RPBE predicts that Co on the Ti site at the (101) twin boundary in C54 TiSi$_{2}$ (one solute atom per 0.80 nm², with a the shortest axis and c the longest) (remark: not checked against measurements) has a solute segregation energy to the energetically preferred site from a substitutional site in bulk TiSi$_{2}$ (negative if bound) of -0.11 eV.
rev-vdW-DF2 predicts that Sb substituting for Si at the coincidence interface of C54 TiSi2(001) with two sheets of graphene (one solute atom per 0.59 nm², matched at 1:4 surface cells, rotated by 0.1°, graphene strained by -2.8% and -3.4%, with a the shortest axis and c the longest) (remark: not checked against measurements; an idealized interface, with no sites tried inside the graphene) has a solute segregation energy to the energetically preferred site from a substitutional site in bulk TiSi$_{2}$ (negative if bound) of -1.34 eV.
PBEsol predicts that substitutional Co on a Si site at the C54 TiSi$_{2}$(001)/Si-terminated 3C-SiC(111) coincidence interface (one solute atom per 0.59 nm², matched at 3:7 surface cells, rotated by 10.7°, SiC strained by 1.6% and 1%, with a the shortest axis and c the longest) (remark: not checked against measurements; an idealized interface, with no sites tried inside the SiC) has a solute segregation energy to the energetically preferred site from a substitutional site in bulk TiSi$_{2}$ (negative if bound) of -2.74 eV.